compound	symmetry	case	functional	remark	result
Mo3Hf2Si4 (100) surface	P21/c, #14	12.5 Å film	HISS	-	density of states N(E) averaged over approximately E_F ± 0.2 eV 0.368 states/eV per atom
GaZrSe	P4/nmm, #129	-	LDA	-	density of states N(E) averaged over approximately E_F ± 0.2 eV 0.516 states/eV per atom
Nb3TiC2As2 (11-20) surface	P3m1, #156	6.5 Å film	GGA-PBEsol	-	density of states N(E) averaged over approximately E_F ± 0.2 eV 0.543 states/eV per atom
Zn5Co6Hf	-	(010)-oriented film, about 12 Å thick ({110} on the underlying cubic axes), with In for the outermost Zn	WC	-	density of states N(E) averaged over approximately E_F ± 0.2 eV 1.197 states/eV per atom
U2Cu4As5	I4/mmm	(101) surface, 11.7 Å film	LDA	-	density of states N(E) averaged over approximately E_F ± 0.2 eV 1.339 states/eV per atom; electron spin polarization in an energy window around E_F 81.29 %; max. atomic spin moment m_s 1.918 Bohr magnetons
HfNb5C4	C2/m	(100) surface, 19.9 Å film	GGA-PBEsol	-	density of states N(E) averaged over approximately E_F ± 0.2 eV 0.529 states/eV per atom
ScPtNiGa	P63mc	(11-20) surface, 10.4 Å film	SOGGA	-	density of states N(E) averaged over approximately E_F ± 0.2 eV 0.609 states/eV per atom
HfVGe	P4/nmm	(100) surface, 11.0 Å film	r2SCAN+SOC	-	density of states N(E) averaged over approximately E_F ± 0.2 eV 0.672 states/eV per atom
Cd2Gd (11-20) surface	P6/mmm, #191	9.8 Å film	HSE06	-	density of states N(E) averaged over approximately E_F ± 0.2 eV 0.673 states/eV per atom; electron spin polarization in an energy window around E_F 20.68 %; max. atomic spin moment m_s 7.601 Bohr magnetons
SnAuBa	P63/mmc, #194	-	rev-vdW-DF2	-	density of states N(E) averaged over approximately E_F ± 0.2 eV 0.966 states/eV per atom
Rb	I4/mmm	(001) surface, 16.0 Å film	MS1	doubtful	density of states N(E) averaged over approximately E_F ± 0.2 eV 1.036 states/eV per atom
CuAu4Pd3 (010) surface	C2/m, #12	8.0 Å film	HSE06	-	density of states N(E) averaged over approximately E_F ± 0.2 eV 0.199 states/eV per atom
Ni3Pt4Co2 (001) surface	C2/m, #12	12.8 Å film	GGA-PBEsol	-	density of states N(E) averaged over approximately E_F ± 0.2 eV 1.207 states/eV per atom; electron spin polarization in an energy window around E_F -60.34 %; max. atomic spin moment m_s 1.984 Bohr magnetons
Zn4Pd2Pt3	P-3m1, #164	-	r2SCAN+rVV10+SOC	-	density of states N(E) averaged over approximately E_F ± 0.2 eV 0.271 states/eV per atom
PtRhW	I4mm, #107	-	GGA-PBEsol	-	density of states N(E) averaged over approximately E_F ± 0.2 eV 0.719 states/eV per atom; average electron speed at the Fermi level 5.199 10⁵ m/s; G_Hill 140.2 GPa; aggregate Young's modulus Y (VRH) 362.9 GPa; single-crystal elastic constant C11 532.4 GPa; single-crystal elastic constant C12 122.5 GPa
HfTiNbPd	P4mm	(110) surface, 9.2 Å film	GGA-PBEsol	-	density of states N(E) averaged over approximately E_F ± 0.2 eV 1.335 states/eV per atom